DFT results

At the DFT-PBEsol level, the (100) surface of WNiAl (Cmmm) (8.1 Å film) shows a density of states within about 0.2 eV of the Fermi energy of 0.891 states/eV per atom.